First-principles data

## BeZn2Se3 (space group P3m1)
DFT-PBEsol results
E_f: -0.7 eV/atom

## GaBNAs (space group P-6m2)
MS0 results
remark: doubtful: it includes the strain energy of another functional's geometry
E_f: 0.1 eV/atom

## HgHfPd (space group P4/nmm)
rMS-RPBEl results
remark: doubtful: it includes the strain energy of another functional's geometry
E_f: -0.4 eV/atom

## KNaZnO2 (space group C2/c)
r2SCAN+D3(BJ) results
E_f: -1.6 eV/atom

## InS (indium monosulfide) (space group Fmm2)
r2SCAN+D3(BJ) results
E_f: -0.8 eV/atom
measured: InS (Pnnm): formation enthalpy = -0.6939 eV/atom (298 K)

## ordered Na0.5K0.5CdAs (space group P4mm)
DFT-PBEsol results
E_f: -0.4 eV/atom

## Pb3PtS7Te (space group R3m)
MACE-MPA-0 (machine-learned potential) results
E_f: -0.1 eV/atom

## Na2TlPSe4 (space group I-42m)
AM05 results
E_f: -0.6 eV/atom

## NiAl (nickel monoaluminide) (space group P3m1)
DFT (LDA) results
remark: doubtful: it includes the strain energy of another functional's geometry
E_f: -0.3 eV/atom
measured: NiAl (Pm-3m): formation enthalpy = -118.4 kJ/mol, or -0.6136 eV/atom

## MgTaIr2 (space group Pmmm)
vdW-DF-C09 results
E_f: -0.6 eV/atom

## InAl4Sb4P (space group Cm)
DFT-PBEsol results
E_f: -0.2 eV/atom

## GdTaSbO (space group P4/nmm)
DFT-HSE06 results
E_f: -1.7 eV/atom

## Hf4AlP (space group I422)
r2SCAN+D3(BJ) results
E_f: -0.8 eV/atom

## Pb2MgSn3Se6 (space group C2/m)
rSCAN results
remark: doubtful: it includes the strain energy of another functional's geometry
E_f: -0.7 eV/atom

## CaZnBr2 (space group R-3m)
MS-PBEl results
remark: doubtful: it relaxed to a cell whose proportions differ from the given one's by over 8%
E_f: -1.3 eV/atom

## Ag2HgSiO4 (space group Pmn21)
DFT-r2SCAN results
E_f: -1.2 eV/atom